Task: estimate the DFT-r2SCAN result for orthorhombic Au3GaBi2 [Imm2].
Answer: interband ε2 (3 eV) 12 and interband ε2 (5 eV) 4.8

Task: estimate the r²SCAN+U result for monoclinic CuNiFe4O8 [C2/m].
Answer: volume 10.5 Å³ per atom

Task: estimate the DFT-r2SCAN result for tetragonal CaCo2As2 [P4/nmm].
Answer: mean Bader charge (Ca) 1.39 e, mean Bader charge (Co) 0.00 e and mean Bader charge (As) -0.69 e

Q: What does DFT-r2SCAN give for the Mössbauer signal from 193Ir nuclei in cubic Sr3Ir4Zn4 [I-43m]?
A: The isomer shift against Ir metal (Ir) is 0.46 mm/s.